compound	case	method	remark	result
gas-phase reaction SiI3OC(CH3)(CHC(CH3)(O)) → CH3C(O)CHCCH2 + SiI3OH	-	r2SCAN+rVV10//PBE0-D3(BJ)	not checked against measurements	reaction enthalpy at 298 K 147.7 kJ/mol
SiHN(C(CH3)(NCH3))(CH3)* → Me-amd* + SiH* on the Ir(111) surface	Me-amd: N,N'-dimethylacetamidinate	harmonic transition-state theory on RPBE//rev-vdW-DF2	-	200 °C forward rate constant, log10(k/s⁻¹) 11.2; 300 °C forward rate constant, log10(k/s⁻¹) 11.5; 400 °C forward rate constant, log10(k/s⁻¹) 11.8; log10 of the site-normalized backward rate constant in s⁻¹ at unit coverages, 300 °C 7.0